First-principles data

monoclinic Mg2GeSnO6 (Cc, monoclinic) was studied in SevenNet-l3i5+D3(BJ) (machine-learned potential), where its bulk modulus K equals 89 GPa.

orthorhombic Ag2CuSn (Pmm2, orthorhombic) was studied in PET-OMat-S (machine-learned potential), where its bulk modulus K equals 81 GPa.

Within MACE-MPA-0 (machine-learned potential), cubic Cd2MoSiO6 (Fm-3m, cubic) is found to have a bulk modulus K of 196 GPa.

WVSi2 (Pmc21) was studied in SevenNet-0 (machine-learned potential), where its bulk modulus K equals 194 GPa.

galena (PbS) (Fm-3m) (started as Pmmn) was studied in DFT-LDA, where its bulk modulus K equals 65 GPa. In experiments on it, the bulk modulus is 52.8 GPa.

hexagonal Tl3I2Br (P-6m2, hexagonal) was studied in GGA-PBE, where its bulk modulus K equals 14 GPa.

Within PET-OMat-S (machine-learned potential), rhombohedral In4Ga3P7 (R3m, rhombohedral) is found to have a bulk modulus K of 64 GPa.

Within MACE-MPA-0 (machine-learned potential), monoclinic ordered CuS0.5Te0.5 (Cm, monoclinic) (remark: doubtful) is found to have a bulk modulus K of 59 GPa.